{"compound": "intermetallic YSc3Pd8Cu4", "space_group": "Immm", "system": "-1.5% axial strain in the [001] direction", "method": "DFT (r2SCAN)", "density of states N(E) averaged over approximately EF ± 0.4 eV [states/eV per atom]": 0.311, "ΔE vs. the undeformed cell [meV atom⁻¹]": 1.722, "σ_uniaxial (tensile > 0) [GPa]": -2.215}